DFT results

ScGe2SbTe5 (P3m1), -3% biaxial strain in the (0001) plane | rev-vdW-DF2 (remark: doubtful: the gap is so narrow that the bands may be inverted) | hole effective mass (harmonic mean over directions) 0.124 mₑ
YSc2In2N5 (Cmcm) | DFT (PBEsol) | hole effective mass (harmonic mean over directions) 0.362 mₑ | E − E(I4mm ordering) -1.591 meV atom⁻¹
Cd5ZnTe6 (P3m1), +2.25% biaxial strain in the (11-20) plane, other dimensions held | DFT (LDA) | hole effective mass (harmonic mean over directions) 0.133 mₑ | mean in-plane stress σ∥ (positive = tensile) 2.196 GPa
BiSbI6, sheet | revPBE | hole effective mass (harmonic mean over directions) 7.468 mₑ
sulvanite-type Cu3TaSe4 (P-43m) | DFT (PBEsol) | hole effective mass (harmonic mean over directions) 0.583 mₑ
PbCd3Se2Te2 (Cm) | DFT (PBEsol) | hole effective mass (harmonic mean over directions) 0.513 mₑ
Y3TaO7 (C2221), -1.5% biaxial strain in the (001) plane | DFT (PBEsol) | hole effective mass (harmonic mean over directions) 1.808 mₑ | elastic strain energy 4.495 meV atom⁻¹ | mean in-plane stress σ∥ (positive = tensile) -3.389 GPa
ordered AlP0.25Sb0.75 (Pmm2) | PBE+D3 | hole effective mass (harmonic mean over directions) 0.333 mₑ
HfTiO4 (P21/c) | DFT (PBEsol) | hole effective mass (harmonic mean over directions) 2.749 mₑ
ordered In0.75Ga0.25P (Pmm2), +3% biaxial strain in the (001) plane | DFT (r2SCAN) | hole effective mass (harmonic mean over directions) 0.177 mₑ
ordered AlAs0.5Sb0.5 (P-4m2), -2% uniaxial strain along [100] | rVV10 | hole effective mass (harmonic mean over directions) 0.183 mₑ
ordered CaZr0.5Ti0.5O3 (P4mm) | DFT (PBEsol) (remark: doubtful) | hole effective mass (harmonic mean over directions) 1.500 mₑ
4H-GeC (P63mc), -2% biaxial strain in the (0001) plane | SCAN | hole effective mass (harmonic mean over directions) 0.437 mₑ | elastic strain energy 17.37 meV atom⁻¹ | mean in-plane stress σ∥ (positive = tensile) -11.34 GPa
ordered AlP0.6As0.4 (R3m), +4.5% biaxial strain in the (0001) plane, other dimensions held | PBE+D3(BJ) | hole effective mass (harmonic mean over directions) 0.280 mₑ
ScPbSe2I (I-4m2) | DFT (PBEsol) | hole effective mass (harmonic mean over directions) 2.277 mₑ
jadeite (NaAlSi2O6) (C2/c), +1.5% biaxial strain in the (001) plane, other dimensions held | DFT (r2SCAN) | hole effective mass (harmonic mean over directions) 2.524 mₑ | elastic strain energy 4.198 meV atom⁻¹ | mean in-plane stress σ∥ (positive = tensile) 4.738 GPa